We ran r2SCAN+rVV10 on a (001)-oriented tetragonal BaRhSi surface (#129) and found that its work function is 2.5 eV. We ran GGA-PBE on the (111) surface of AcRu2B2 (Fddd) and found that its work function is 2.7 eV. When a (110)-oriented orthorhombic NbIrPt surface (#44) is calculated with r²SCAN, the work function is 4.8 eV. We ran r²SCAN on a (001)-oriented anti-PbO-type cobalt(II) selenide surface and found that its work function is 4.8 eV. We ran r2SCAN+rVV10 on a (110)-oriented cubic Sc3SnB surface (#221) and found that its work function is 2.6 eV. When the (111) surface of LuAu2In (Fm-3m) is calculated with r²SCAN, the work function is 4.4 eV. We ran r2SCAN+rVV10 on the (001) surface of LaIrGe (P4/nmm) and found that its work function is 2.4 eV. We ran r²SCAN on a (0001)-oriented hexagonal CdZrMo2S6 surface (#176) and found that its work function is 4.8 eV. We ran GGA-PBE on a (10-12)-oriented anti-NiAs-type rhodium monoboride surface and found that its work function is 5.0 eV. When a (001)-oriented tetragonal LuIr2Ge2 surface (#139) (a different cut) is calculated with r2SCAN+rVV10, the work function is 3.1 eV. When the (100) surface plane of cubic scandium monotelluride (ScTe) (#225) is calculated with r2SCAN+rVV10, the work function is 3.5 eV. When a (211)-oriented cubic ZrAu2Zn surface (#225) is calculated with r²SCAN, the work function is 4.2 eV. When a (110)-oriented orthorhombic Ca2YMg4Ge4 surface (#71) is calculated with r²SCAN, the work function is 2.2 eV. When a (103)-oriented tetragonal TlCu2Se2 surface (#139) is calculated with GGA-PBE, the work function is 4.7 eV. We ran r²SCAN on the (101) surface of BaPtCd (Pnma) and found that its work function is 2.2 eV. We ran r²SCAN on the (001) surface of ReP2 (C2/m) and found that its work function is 5.7 eV.